At the optPBE-vdW level, orthorhombic ZnCaBaP2 (space group Cmc2_1, no. 36) shows a hole mass (harmonic mean over directions) of 0.342 m_e. At the vdW-DF-C09 level, hexagonal Zn3Ti (0001) (space group P6_3/mmc, no. 194) (6.4 Å thick film) shows a surface energy of 2.08 J/m2. At the DFT-r2SCAN level, rhombohedral TiWNb2C4 (space group R3m, no. 160) shows a density of states within about 0.2 eV of the Fermi level of 0.339 states/eV per atom. According to HISS, monoclinic ordered Pt2Al1.5In1.5 (space group Cm, no. 8) (remark: doubtful: it includes the strain energy of another functional's geometry) has an energy of mixing from Pt2In3 and Pt2Al3 in the P-3m1 structure of 30.62 meV/atom. At the r2SCAN+rVV10 level, a mercury atom occupying a gallium lattice site (HgGa) (3-fold site) in tetragonal Ga3Fe (space group P4_2/mnm, no. 136) (1/24 substitution) (remark: doubtful) shows a substitution energy of 1.23 eV. At the MACE-MPA-0 (machine-learned potential) level, hexagonal CuAuZr (space group P-6m2, no. 187) shows a shear modulus (Hill average) of 45.30 GPa, a Young's modulus (Hill average) of 122.2 GPa, an elastic constant C11 of 229.9 GPa, an elastic constant C12 of 116.8 GPa, an elastic constant C13 of 90.88 GPa and an elastic constant C33 of 177.4 GPa. According to DFT-r2SCAN, a nickel atom occupying a titanium lattice site (NiTi) in B2 RuTi (1/16 substitution) has a lattice constant a of 3.058 Å, a mean distance from the doped site to its 8 nearest neighbours of 2.674 Å and a change in volume per atom of -0.869 %. According to DFT-r2SCAN, Co substituting for Al (next to 8 Al and 4 Ti) in TiAl2 (space group I41/amd) (1 in 16) has a density of states within about 0.4 eV of the Fermi level of 0.495 states/eV per atom. At the PBEsol+D3 level, neutral selenium on the tellurium site (SeTe) in a sheet of BiCuSeTe (simulation box of 32 atoms) shows an ionization energy of 4.96 eV. According to DFT-r2SCAN, monoclinic Mo5V4 (1 1 0) (space group C2/m, no. 12) (11.2 Å thick film) has a work function of 4.02 eV. According to DFT-r2SCAN, a rhenium atom occupying a germanium lattice site (ReGe) (site 2 of 3) in trigonal IrGe4 (space group P3_121, no. 152) (1/24 substitution) has a density of states within about 0.4 eV of the Fermi level of 0.301 states/eV per atom. At the optPBE-vdW level, monoclinic Bi3ScS6 (0 0 1) (space group P2_1/m, no. 11) (11.0 Å thick film) shows an electron affinity of 3.96 eV. At the DFT (LDA) level, a lead atom occupying a bismuth lattice site (PbBi) (site 1 of 2) in rhombohedral BiBaO3 (1/6 substitution) (remark: doubtful: it includes the strain energy of another functional's geometry) shows a substitution energy of 0.41 eV. At the DFT-r2SCAN level, tetragonal Ni4YP2 (0 0 1) (space group P4_2/mnm, no. 136) (5.3 Å thick film) shows a mean distance to the nearest neighbour of 2.294 Å, a distance between the film's outermost nuclei of 3.800 Å and a shortest distance between two atoms of 2.194 Å. According to r2SCAN+D3(BJ)-ATM, a neutral Sn-on-Cu antisite (next to 8 Pd and 4 Sn) in Pd4Cu3Sn2 (space group C2/m) (36-atom cell) has a density of states within about 0.4 eV of the Fermi level of 0.340 states/eV per atom. At the DFT-r2SCAN level, a neutral Zn-on-Ga antisite in Ir2ZnGa (space group P4/mmm) (32-atom cell) shows a mean outward shift of the defect site's first shell of neighbours of 0.020 Å and a largest shift of a host atom of 0.026 Å.